Calculated properties

non-crystalline In–Ga–Zn oxide with [In]:[Ga]:[Zn] = 5:1:6, Zn atom (with a share of the trapped electrons; neighbours O at 1.95, 1.96 and 2.05 Å; nearest metal Ga at 2.65 Å; 1.91 Å from the defect) at an O vacancy holding one H (charge -1; as H on metal; the missing O was bonded to 1 In, 1 Ga and 2 Zn; nearest metals Ga at 1.5 Å, Zn at 1.9 Å, In at 2.0 Å, Zn at 2.7 Å and Zn at 2.8 Å)
functional: r2SCAN meta-GGA
remark: not checked against measurements; a learned potential made the glass; it may ionize in a larger cell; metals trap two of the electrons, and in HSE06 such forms are almost never as stable as charge +1; without the cell's charged background, about 0.2 eV higher per unit of positive charge; with the core hole its sign may differ
initial-state Zn 1s binding-energy shift (relative to its element's mean in the defect-free film): 0.85 eV
initial-state Zn 1s binding-energy shift (relative to the same atom without the defect): 0.52 eV

bare GaN (10-10) substrate, Cl atom (in Cl4Si2; bonded to Si; one of 2 alike) of reacted Si2Cl6 (split into Cl4Si2 (on Ga and N) and 2 × Cl (on Ga)), coverage 1.01 per nm²
functional: PBEsol ΔSCF on r2SCAN+rVV10 geometries
remark: its lab check passed, but had no case like this; other products may be lower
core-level Cl 2p3/2 binding energy (from the vacuum level of the adsorbate-free surface, calibrated to one measured line): 205.01 eV

perovskite SrZrO3 with 1 Ca for Zr and 1 O vacancy in 8 formula units, lowest arrangement found, stress-free, space group P1, pseudocubic axes a ≤ b ≤ c
functional: r2SCAN+rVV10
remark: this method missed its lab check; the cell is polar, so this may be a frozen ferroelectric's response
soft-mode frequency along a: 43 cm-1
soft-mode frequency along b: 233 cm-1
soft-mode frequency along c: 217 cm-1
soft-mode share of the ionic permittivity along a: 0.23
soft-mode share of the ionic permittivity along b: 0.11
soft-mode share of the ionic permittivity along c: 0.08

BaTiO3 (barium titanium oxide) in P4mm, tetragonal perovskite structure, in tension along [101], other stresses relaxed
functional: RPBE
remark: in r2SCAN the structure is unstable, or nearly so, even before it's strained
true tensile stress (at 1% tensile strain): 0.15 GPa

non-crystalline In–Ga–Zn oxide with [In]:[Ga]:[Zn] = 2:1:3, Zn atom (bonded to 4 O; 3.80 Å from the defect) at two interstitial H from a split H2 (charge 0; as one H on metal and a hydroxyl; the metals nearest to either H are Zn at 1.7 Å, Zn at 1.8 Å, Zn at 2.2 Å, In at 2.6 Å and In at 2.8 Å)
functional: r2SCAN meta-GGA
remark: not checked against measurements; a learned potential made the glass; with the core hole its sign may differ
initial-state Zn 1s binding-energy shift (relative to its element's mean in the defect-free film): 0.10 eV
initial-state Zn 1s binding-energy shift (relative to the same atom without the defect): -0.01 eV

SiCl3OCH(CH3)2* dissociating to CH3CH(CH3)O* + SiCl3* on Si/Ti-terminated C54 TiSi2(131) in the a < b < c axis convention
functional: rev-vdW-DF2
remark: not checked against measurements
reaction energy (each species adsorbed separately): -1.85 eV

N on O's site near the interface of amorphous Al2O3 on amorphous InGa3Zn2O8, 1.8 Å into the amorphous Al2O3 from interface 1, at a site bonded to 2 Al + 1 Ga
functional: r2SCAN meta-GGA
remark: one site in one model; includes a wider rearrangement of the stack; not converged with the cell's size; the same calculation in HSE06 missed its lab check
effective correlation energy U (charge +2): 0.71 eV

TiN (titanium mononitride) in Fm-3m, Rh solute, rich limits set by the pure elements or spontaneous vacancies, ignoring other compounds
functional: r2SCAN meta-GGA
remark: this method missed its lab check
equilibrium activation energy of diffusion by Ti vacancies, from its most stable site (Ti-rich): 5.86 eV
equilibrium activation energy of diffusion by N vacancies, from its most stable site (Ti-rich): 3.37 eV
equilibrium activation energy of diffusion by Ti vacancies, from its most stable site (N-rich): 2.79 eV
equilibrium activation energy of diffusion by N vacancies, from its most stable site (N-rich): 9.16 eV

Lu + Pb system (two neutral atoms in free space), lowest electronic state found, relative to the separate atoms
functional: scalar-relativistic r2SCAN
remark: not checked against measurements
interaction energy (1 Å apart): 329.4 eV
interaction energy (1.1 Å apart): 211.3 eV

amorphous InGaZnO4 with 6.9 OH per nm², band of the bend of OH bonded to two Zn (the lower in wavenumber of 2 such; one mode per cell) at the reacting site after the step O-H* + MoO2Cl2 → O-MoO2Cl* + HCl, 1.2 nm² cell
functional: DFT (PBEsol)
remark: not checked against measurements; one small patch, and a learned potential made the glass; the product may have lower forms; rough, from few k-points
infrared intensity (per cell, summed over both in-plane directions): 3.7 km/mol

amorphous phase of Ru48Al12O40, melt-quenched
functional: LDA on PBEsol geometries
remark: its elements have begun to separate, so it may depend on the cell's size; a learned potential made the glass
density of states at the Fermi level: 0.59 states/(eV atom)

tetragonal strontium titanium oxide in I4/mcm, Zn-on-Ti substitution, charge -1, spin 1/2, about C1 symmetry, nucleus: Ti with 6 O at 1.86 to 2.04 Å, 1.96 Å from the atom with the most spin
functional: r2SCAN on HSE06 geometries
remark: this charge is never the stable one; some of the distortion may be the host's own
quadrupole coupling eQVzz/h of ⁴⁷Ti: 22.2 MHz
net spin on the atom (in its Voronoi cell): -0.029 electrons

In replacing Al at the Σ5 (310) symmetric tilt boundary about [001] in the θ phase CuAl2, substituting for Al 1.5 Å from the boundary plane, one solute atom per 0.91 nm²
functional: r2SCAN meta-GGA
remark: not checked against measurements
segregation energy from a substitutional site in bulk CuAl2 (negative if bound): -0.11 eV

S in-diffusion at Si-terminated IrSi(011), axes b < a < c, 1.3 S atoms/nm², from its most stable site up to 2.15 Å deep to that 2.15 to 4.3 Å deep
functional: RPBE + harmonic transition-state theory on rescaled rev-vdW-DF2 geometries and vibrations
remark: not checked against measurements; metastable, as a structure with a displaced host atom lies over 1 eV lower; a whole plane shifted sideways, so it may depend on the slab's size
log10 of the rate constant in s⁻¹ (200 °C): -0.3
log10 of the rate constant in s⁻¹ (300 °C): 2.1
log10 of the rate constant in s⁻¹ (400 °C): 3.8

clean β-Si3N4(0001) slab, C atom (in CHF; bonded to H and F, and to N of the surface) of reacted CHF3 (split into CHF (on N) and 2 × F (on Si)), coverage 0.67 per nm²
functional: r2SCAN ΔSCF on r2SCAN+rVV10 geometries
remark: not checked against measurements; the surface is metastable, as it has a lower form; other products may be lower; less sure, as electrons probably drifted into a level that the hole pulls down
core-level C 1s binding-energy shift (relative to C bonded to H and 3 F in gaseous CHF3): -5.03 eV
final-state (screening) part of the C 1s shift (relative to C bonded to H and 3 F in gaseous CHF3): -3.75 eV

Ti substituting for Si at the coincidence interface of tetragonal MoSi2(110) with Si-terminated 3C-SiC(111), one solute atom per 0.71 nm², matched at 4:9 surface cells, rotated by 0.1°, SiC strained by -2% and -2.3%
functional: r2SCAN meta-GGA
remark: not checked against measurements; an idealized interface, with no sites tried inside the SiC; includes a transfer of charge that parted faces wouldn't have
free-surface segregation energy from a substitutional site in bulk MoSi2 (negative if bound) (solute on the SiC fracture surface): 0.09 eV

gaseous Ti2(iPr-amd)2Cl6, from the crystal with space group P21/c, 2 formula units per primitive cell
functional: rev-vdW-DF2
dipole moment: 0.00 D
lowest harmonic wavenumber: 19 cm-1
mean Ti-Cl bond length: 2.374 Å
mean Ti-N bond length: 2.064 Å

Si2CN4 (silicon carbodiimide nitride) in Aea2, Ce-on-C substitution
functional: HSE06 hybrid DFT
remark: this charge state isn't settled
distance from the Ce atom to its nearest neighbour, N (charge +4): 2.49 Å
displacement of the Ce atom from the lattice site (charge +4): 2.29 Å
distance from the Ce atom to its nearest neighbour, N (charge +3): 2.43 Å
displacement of the Ce atom from the lattice site (charge +3): 2.25 Å
distance from the Ce atom to its nearest neighbour, N (charge +1): 1.88 Å
displacement of the Ce atom from the lattice site (charge +1): 1.72 Å

amorphous ternary oxide containing indium and zinc in a mole ratio of 1 to 1, O atom (bonded to 3 In and 1 Zn; 2.71 Å from the defect) at an O vacancy with one H 4.2 Å away (charge +1; as H on metal; the missing O was bonded to 3 In and 1 Zn; the metals nearest to the vacant site are In at 2.0 Å, In at 2.3 Å, In at 2.5 Å, Zn at 2.6 Å and Zn at 2.6 Å)
functional: r2SCAN meta-GGA
remark: not checked against measurements; a learned potential made the glass; without the cell's charged background, about 0.2 eV higher per unit of positive charge; with the core hole its sign may differ
initial-state O 1s binding-energy shift (relative to its element's mean in the defect-free film): 0.35 eV
initial-state O 1s binding-energy shift (relative to the same atom without the defect): -0.24 eV

Ta2N (ditantalum nitride) in P-3m1, isolated [2-1-10] wire in vacuum, 0.81 nm in diameter,, 12 atoms per repeat, as Ta8N4, 300 K, current along the wire
functional: RPBE on rescaled r2SCAN geometries
remark: not checked against measurements
ballistic conductance (Fermi level shifted by -0.2 eV): 3.61 G₀
ballistic conductance (Fermi level shifted by -0.1 eV): 2.72 G₀
ballistic conductance (Fermi level shifted by +0.1 eV): 3.62 G₀
ballistic conductance (Fermi level shifted by +0.2 eV): 4.11 G₀

wurtzite AlN(0001) film sandwiched between two Pt(111) electrodes under short-circuit boundary conditions, 8 cation planes thick, fcc Pt strained to fit the film, abrupt single-domain model, with 1 N removed and 1 O added for each outermost cation at its top interface, polarized toward the top interface
functional: r2SCAN+rVV10
remark: not checked against measurements; an electrode reconstructed; an electrode reconstructed in the reference capacitor
shift of the top interface's electron barrier from the stoichiometric interface's: -2.74 eV

amorphous ternary oxide containing gallium and zinc in a mole ratio of 5 to 1, O atom (neighbours Ga at 1.89 Å (which has 4 O), Ga at 1.92 Å (4 O), Ga at 1.97 Å (6 O), Zn at 2.07 Å (6 O)), defect-free, quenched sample 3, 1 eV broadening, energy scale calibrated to ZnO's measured peak
functional: LAK with a full core hole on r2SCAN geometries
remark: not checked against measurements; a learned potential made the glass
peak cross-section of the O K-edge absorption (1st of 3 peaks): 1.35 Mb
peak cross-section of the O K-edge absorption (2nd of 3 peaks): 0.86 Mb
peak cross-section of the O K-edge absorption (3rd of 3 peaks): 0.52 Mb

ScCp3 adsorbed on Sc/Si-terminated ScSi(010) (axes c < a < b)
functional: rev-vdW-DF2
remark: this method missed its lab check; an adsorbate's ring lies on the surface, and has nearly left its metal
adsorption energy (negative if bound): -1.96 eV

4H-SiC in P63mc, interstitial N, 4H polytype, charge -1, no free-carrier scattering, 1e20 defects/cm³
functional: HSE06 (partly with r2SCAN force constants) + T-matrix and Boltzmann transport
remark: the same calculation in r2SCAN missed its lab check on dopants that give free carriers; the defect's scattering is probably a little low; from a small supercell, whose images affect the defect strongly
mean phonon-defect scattering rate (2 THz): 1.1 ns⁻¹
mean phonon-defect scattering rate (3 THz): 14 ns⁻¹
mean phonon-defect scattering rate (4 THz): 250 ns⁻¹
mean phonon-defect scattering rate (6 THz): 48 ns⁻¹
mean phonon-defect scattering rate (8 THz): 110 ns⁻¹
mean phonon-defect scattering rate (12 THz): 92 ns⁻¹

zinc-blende SiGe in F-43m, Ga on Si's site next to a vacancy of Si, an ordered alloy, charge 0, spin 1/2, about C1 symmetry, nucleus: Ga with 4 Ge at 2.42 to 2.56 Å, part of the defect, 4.38 Å from the atom with the most spin
functional: PBEsol on HSE06 geometries
remark: rough, as it's sensitive to the k-mesh; the isotropic part lacks core polarization
isotropic ⁶⁹Ga hyperfine coupling a: -5.99 MHz
axial ⁶⁹Ga hyperfine coupling b (A∥ = a + 2b): 2.68 MHz

NH3-facilitated splitting of the Si–N linkage of Si(NH2)F2-NHSiH3 (a molecular model of silicon nitride) by water in aqueous media, 3 further explicit waters, etchant at 1 mol/L, an alternative to the lowest path found, associative path
functional: r2SCAN-D4/SMD//B3LYP-D4
remark: this method missed its lab check; ωB97M-V's Si-N barriers are far below those from measured etch rates
Gibbs energy barrier at 25 °C (largest rise from the reactants or any minimum reached first): 42.7 kJ/mol

CH3CH2OH* → CH2CH2OH* + H* on Ru(0001) precovered with 2.0 CH2CHCHCH2/nm², 1.02 nm² cell
functional: optB88-vdW//rev-vdW-DF2
remark: the same calculation in rev-vdW-DF2 missed its lab check on clean surfaces' barriers; any barrier to entering the layer is left out
energy of the transition state relative to the gas-phase reactant: 0.15 eV

layered hexagonal phase of ZnO with a cadmium cation fraction of 25%, constrained to stay flat, clamped to the wurtzite phase's (0001) plane at -3% biaxial strain, one quasi-random Zn36Cd12O48 cell
functional: DFT-LDA
remark: the same calculation in HSE06 missed its lab check
computed band gap (counting any defect levels): 0.42 eV

gaseous SiCl(NH2)2, name: diamidochlorosilicon
functional: binary-encounter-Bethe (BEB) theory on G0W0 levels//ωB97X-D3(BJ)
remark: not checked against measurements
total electron-impact ionization cross section at 70 eV: 12.4 Å²
total electron-impact ionization cross section at 100 eV: 11.9 Å²
total electron-impact ionization cross section at 200 eV: 9.26 Å²
total electron-impact ionization cross section at 500 eV: 5.34 Å²
total electron-impact ionization cross section at 1000 eV: 3.21 Å²

surface reaction SiHCl3* → SiCl3* + H* over NiSi(111) (Ni/Si termination) at a Me-amd coverage of 1.9 per nm², 1.54 nm² cell, Me-amd: N,N'-dimethylacetamidinate
functional: rev-vdW-DF2
remark: this method missed its lab check on clean surfaces' barriers; the layer rearranges into a higher form than its reference, and a lower one may exist; the search may have missed a lower arrangement of the layer; any barrier to entering the layer is left out
energy of the transition state relative to the gas-phase reactant: -0.08 eV

rutile germanium oxide in P4_2/mnm, Sc-on-Ge substitution, charge 0, spin 1/2, about Cs symmetry, nucleus: Ge with 6 O at 1.88 to 1.91 Å, 4.32 Å from the atom with the most spin, mean of 2 alike
functional: HSE06 hybrid DFT
remark: the isotropic part lacks core polarization
principal ⁷³Ge hyperfine value (smallest in size): 1.23 MHz
principal ⁷³Ge hyperfine value (middle in size): 1.46 MHz
principal ⁷³Ge hyperfine value (largest in size): 1.47 MHz

single magnesium adatom on the germanium (100)-(2×1) surface with one hydrogen atom bonded to every dimer atom
functional: DFT (PBEsol)
remark: the same calculation in r2SCAN+rVV10 missed its lab check on metal adatoms
adsorption energy from the free atom (negative if bound): -0.527 eV